DFT results

| compound | space group | theory | bulk modulus [GPa] |
|---|---|---|---|
| LiIn₂AsSe₂ | I4̄m2 | r²SCAN+rVV10 | 42 |
| Cu₅AuGe₅BO₁₈ | P1 | r²SCAN+U | 69 |
| Au₄Al₃ | I4/mmm | DFT-r2SCAN | 129 |
| TlNi₂GeO₃(AsO₄) | R3̄ | r²SCAN+U+rVV10 | 68 |
| Mg₁₀Ni₃Pt₂₇ | I4/m | DFT-r2SCAN | 198 |
| Pr4Ni25 | R-3m | DFT-r2SCAN | 156 |
| RbFeSe₂ | C2/c | r²SCAN+rVV10 | 20 |
| BiScTiO₆ | I4 | DFT-r2SCAN | 90 |
| GeNb₂Mo₂S₈ | P2₁/c | r²SCAN+rVV10 | 70 |
| NiRh₃O₈ | Fmmm | r²SCAN+U | 215 |
| La₄Ni₁₃ | R3̄m | DFT-r2SCAN | 101 |
| MgPt2Ga | I4/mmm | DFT-r2SCAN | 171 |
| IrIn | Cmcm | DFT-r2SCAN | 171 |
| ZrCo₂Ge₂ | I4/mmm | DFT-r2SCAN | 153 |
| AsP | Pnnm | r²SCAN+rVV10 | 33 |
| RuSO₄ | Cmcm | DFT-r2SCAN | 110 |